Relaxed structures from a DFT study of interstitial H near the interface of amorphous SiO2 on monolayer MoS2

They can include metastable forms and reference structures, such as a clean host or a free molecule. Learned potentials proposed many of the starting structures, and made any amorphous part.

A periodic cell (H17Mo32O172S64Si82, charge -1), relaxed in HSE06+D3(BJ):
367
Lattice="12.6898 10.9897 0 -12.6898 10.9897 0 0 0 22.2049" pbc="T T T"
S -0.863 2.811 1.54
S 2.309 2.818 1.547
S -2.444 5.558 1.549
S 10.238 11.044 1.542
S -11.969 11.051 1.549
S -8.798 11.056 1.549
S 7.061 11.053 1.548
S -0.863 13.801 1.549
S 5.483 13.802 1.549
S 8.655 13.795 1.544
S -5.624 5.55 1.554
S 0.726 5.564 1.552
S 3.895 5.555 1.559
S -7.207 8.305 1.553
S -4.031 8.317 1.555
S -0.87 8.302 1.557
S 2.319 8.303 1.587
S 5.481 8.302 1.558
S 8.657 8.309 1.555
S -2.451 11.048 1.55
S -5.625 11.054 1.553
S 0.72 11.053 1.554
S 3.889 11.055 1.55
S -7.204 13.802 1.554
S -4.033 13.796 1.555
S 2.306 13.807 1.55
S -5.622 16.539 1.562
S -2.445 16.545 1.558
S 3.894 16.544 1.555
S 0.725 16.553 1.555
S -0.872 19.288 1.559
S 2.318 19.293 1.584
Mo 0.724 1.895 3.08
Mo -4.03 4.635 3.082
Mo -0.863 4.644 3.081
Mo 2.308 4.643 3.094
Mo -5.611 7.387 3.081
Mo -2.454 7.388 3.09
Mo 0.716 7.388 3.097
Mo 3.9 7.38 3.1
Mo 7.077 7.387 3.087
Mo -10.382 10.147 3.094
Mo -7.213 10.142 3.089
Mo -4.041 10.134 3.091
Mo -0.866 10.135 3.091
Mo 2.307 10.147 3.097
Mo 5.476 10.143 3.089
Mo 8.647 10.133 3.083
Mo -8.796 12.888 3.083
Mo -5.621 12.884 3.093
Mo -2.448 12.881 3.089
Mo 0.724 12.886 3.088
Mo 3.894 12.889 3.083
Mo 7.069 12.884 3.085
Mo 10.24 12.879 3.078
Mo -7.211 15.628 3.097
Mo -4.03 15.625 3.094
Mo -0.862 15.635 3.088
Mo 2.309 15.633 3.095
Mo 5.48 15.629 3.091
Mo -2.454 18.377 3.094
Mo 0.717 18.378 3.098
Mo 3.901 18.37 3.095
Mo -0.867 21.124 3.086
S -0.861 2.814 4.597
S 2.307 2.807 4.623
S -5.614 5.554 4.621
S -2.453 5.55 4.618
S 0.715 5.554 4.631
S 3.894 5.55 4.637
S -7.195 8.297 4.607
S -4.04 8.301 4.627
S -0.87 8.304 4.631
S 2.307 8.308 4.632
S 5.492 8.301 4.614
S 8.65 8.306 4.628
S -2.46 11.044 4.614
S 10.226 11.043 4.604
S -11.973 11.059 4.627
S -8.799 11.069 4.621
S -5.627 11.053 4.63
S 0.718 11.059 4.632
S 3.892 11.07 4.622
S 7.065 11.055 4.624
S -7.211 13.795 4.63
S -4.03 13.794 4.632
S -0.858 13.81 4.607
S 2.31 13.798 4.627
S 5.483 13.797 4.626
S 8.661 13.794 4.622
S -5.616 16.545 4.628
S -2.45 16.544 4.628
S 0.719 16.547 4.635
S 3.898 16.542 4.633
S -0.869 19.298 4.631
S 2.311 19.299 4.63
H -7.833 8.894 6.746
H 4.834 8.927 6.761
O 11.147 12.275 7.076
O -1.547 12.365 7.095
H -0.737 6.694 7.271
O -8.052 9.648 7.298
O 4.585 9.662 7.327
H -0.749 17.703 7.325
H 10.784 11.484 7.479
H -1.905 11.553 7.458
O -1.649 3.891 7.575
O -1.588 6.578 7.697
H -2.427 8.285 7.678
O -2.959 9.093 7.737
O -1.703 14.947 7.701
O 0.685 2.598 7.798
O 9.668 9.105 7.815
O -1.566 17.627 7.822
H -2.488 19.287 7.786
O 0.636 13.703 7.934
Si -0.947 2.49 7.963
O -5.469 9.764 7.983
O 7.155 9.796 8.023
Si -0.994 13.538 8.05
Si -6.994 10.06 8.442
Si -1.779 5.191 8.546
Si 5.626 10.09 8.481
Si -4.24 8.998 8.719
Si -1.807 16.249 8.666
Si 8.397 9.112 8.813
O -7.268 11.614 8.778
O 5.306 11.63 8.837
O -9.531 12.981 8.758
O 3.094 13.083 8.888
Si 1.604 2.219 9.092
O -4.6 7.47 9.071
O -3.265 5.232 9.153
Si 1.537 13.264 9.221
O 8.061 7.619 9.341
O -3.297 16.354 9.254
O -7.189 14.136 9.362
O -1.232 2.2 9.547
O -5.946 5.308 9.469
Si -8.082 12.804 9.48
O 5.476 14.114 9.503
O -5.974 16.37 9.493
O -0.58 5.052 9.605
Si 4.539 12.819 9.595
O -1.31 13.166 9.61
O 0.947 0.836 9.695
O 0.899 11.838 9.728
Si -4.535 6.029 9.777
O -7.195 9.183 9.778
O 5.456 9.212 9.817
O -0.664 16.072 9.787
Si -4.593 17.102 9.881
O -3.965 9.745 10.12
O 8.683 10.036 10.102
O 1.423 3.395 10.195
O 4.149 5.217 10.156
Si -7.11 15.491 10.231
O 4.171 16.245 10.201
O 1.72 5.997 10.327
Si 5.601 15.514 10.288
Si -0.507 1.037 10.413
O -1.525 10.672 10.376
O 11.188 10.751 10.436
Si -0.571 11.972 10.426
O 1.3 14.369 10.399
O 1.694 16.95 10.403
Si 0.677 4.786 10.57
Si 0.614 15.799 10.727
O 3.546 18.704 10.704
O 3.633 7.67 10.793
Si 3.169 6.165 11
Si -8.197 8.953 11.004
Si -3.009 10.613 11.048
Si 3.163 17.191 11.012
Si 4.508 8.957 11.077
Si 9.69 10.8 11.075
O -3.596 12.134 11.131
O -8.28 12.612 11.077
O -9.181 10.217 11.192
O 9.241 12.357 11.227
O 4.319 12.586 11.182
O 3.47 10.172 11.291
O -4.436 6.02 11.381
O -4.527 16.944 11.491
O -6.851 15.294 11.821
O -0.186 1.458 11.94
O -1.962 5.952 11.858
O 5.888 15.414 11.879
O -0.287 12.34 11.97
O -2.083 16.898 12.029
O 0.305 4.829 12.139
Si -8.915 11.534 12.093
Si 3.689 11.498 12.191
O -3.458 14.549 12.201
O -7.289 8.736 12.327
O 0.236 15.963 12.307
O -3.4 3.756 12.427
Si -3.37 5.407 12.439
O 5.481 8.816 12.365
O -5.675 13.128 12.434
Si -4.059 13.052 12.384
Si -3.467 16.162 12.418
O 0.731 9.941 12.529
O -2.959 10.004 12.55
O 9.651 10.117 12.547
Si 8.735 13.239 12.499
O 7.112 13.263 12.477
O 0.796 21.045 12.484
O 3.158 5.826 12.591
O 3.172 16.925 12.617
O 2.281 12.047 12.75
O -10.298 12.127 12.66
O -0.137 18.585 12.71
O -0.023 7.413 12.828
Si -0.682 5.915 12.863
Si 0.755 11.526 12.898
Si -11.82 11.641 12.856
Si -0.754 17.107 12.916
Si -6.619 14.285 13.049
Si 6.198 14.43 13.11
O -7.9 11.08 13.266
O -5.4 10.28 13.434
O 4.712 11.089 13.377
Si 0.73 19.738 13.427
Si 0.79 8.622 13.477
Si -6.924 9.804 13.495
O 2.337 8.123 13.621
Si 5.75 9.86 13.579
O 7.253 10.416 13.585
O -3.611 12.224 13.713
O -7.983 13.742 13.74
O 2.23 19.162 13.664
Si -3.853 10.605 13.778
Si 8.822 10.726 13.816
O 9.116 12.329 13.806
O 4.847 13.867 13.805
O -3.632 6.015 13.887
Si 2.85 6.624 13.966
O -3.696 16.431 13.98
Si 2.823 17.69 13.997
O -1.199 5.496 14.293
O -5.82 14.98 14.283
O 7.022 15.136 14.322
O 0.43 0.85 14.385
O 0.233 11.73 14.404
O -1.205 17.016 14.472
O 4.227 6.731 14.825
O 0.103 20.241 14.843
O 1.687 5.916 14.86
O -7.197 9.122 14.918
O 0.296 9.142 14.943
O 1.674 16.916 14.862
O 4.174 17.815 14.882
H -1.696 7.616 15.017
O 5.498 9.078 14.957
Si -2.529 6.396 15.082
Si -2.702 17.005 15.106
O -3.452 10 15.192
O 9.315 10.037 15.171
Si -8.515 13.79 15.278
Si 4.31 13.962 15.329
O 2.941 14.777 15.315
O 2.969 3.829 15.354
O -3.373 18.421 15.495
Si 0.298 21.698 15.532
Si 0.512 10.622 15.553
Si 4.827 7.871 15.791
Si -7.868 7.97 15.82
O -9.034 12.351 15.782
O -3.806 7.403 15.892
O 4.045 12.5 15.941
Si -5.793 14.65 15.87
Si 6.963 14.902 15.93
Si 1.847 4.777 15.999
O 2.055 10.786 15.98
Si 1.903 15.787 16.001
Si 9.204 8.851 16.249
O -4.861 13.356 16.174
O -2.49 5.307 16.336
O 7.728 13.516 16.326
O -7.326 14.304 16.258
O 5.382 14.729 16.268
O 0.587 3.843 16.439
Si -3.649 8.896 16.372
O -11.031 10.716 16.385
O -2.626 16.027 16.384
O 11.768 11.12 16.459
O 0.638 14.891 16.509
O 3.649 8.507 16.698
O -9.038 8.652 16.707
O -5.087 5.068 16.841
O 5.952 7.29 16.816
O -0.405 10.962 16.798
O -5.194 15.855 16.783
O -6.757 7.421 16.866
Si 2.933 11.799 16.866
Si -9.974 11.786 16.967
O 7.82 9.058 17.088
O -2.684 12.201 17.124
O -4.995 9.362 17.246
O -2.218 19.845 17.229
O -2.347 9.043 17.323
O 2.508 16.491 17.333
O 2.373 5.473 17.373
Si -3.573 5.089 17.48
O 9.632 12.112 17.515
Si -4.042 12.964 17.526
Si -3.739 15.81 17.538
O 2.018 12.908 17.588
O 1.946 1.997 17.716
Si 8.519 13.255 17.728
Si 0.652 2.977 17.826
Si -1.303 11.793 17.836
Si 11.17 11.768 17.803
Si 0.814 13.956 17.85
Si 6.647 8.277 17.915
Si -6.082 8.393 17.993
O 3.677 10.907 17.977
O -9.078 10.98 18.032
Si 3.814 9.301 18.1
O -0.655 2.099 18.159
O -3.422 3.62 18.174
Si -8.897 9.378 18.151
H -5.098 11.182 18.256
O -0.514 13.147 18.255
O -3.633 14.367 18.25
O 5.386 9.109 18.546
O -4.938 12.09 18.537
O -3.48 16.957 18.618
O -3.34 6.136 18.672
O -7.362 9.164 18.66
H 6.876 12.111 18.741
O -0.097 19.42 18.718
Si -1.597 20.024 18.703
O -0.154 8.591 18.759
Si -1.671 9.177 18.772
Si 1.995 5.271 18.947
O 7.478 12.837 18.901
Si 2.224 16.258 18.924
O 0.952 4.019 19.029
O 2.618 8.781 19.049
O 11.21 10.638 18.98
O 1.268 14.943 19.049
O -10.072 8.796 19.087
O -1.564 10.785 19.085
O -5.29 7.713 19.218
O 7.397 7.656 19.2
H 4.328 15.605 19.267
H 3.876 4.255 19.587
O 1.309 6.583 19.556
Si 1.187 8.191 19.579
O 1.455 17.503 19.578
Si 1.234 19.102 19.592
Si -3.807 7.252 19.716
O 3.628 16.085 19.709
Si -3.822 18.131 19.669
O -2.641 19.251 19.686
O 3.33 5.004 19.824
O -2.675 8.421 19.807
O 0.928 8.765 21.062
O 0.877 19.654 21.061
O -3.94 6.673 21.216
O -3.909 17.583 21.178
H -4.687 6.105 21.407
H -4.681 17.08 21.443
H 1.62 8.647 21.719
H 1.551 19.586 21.745
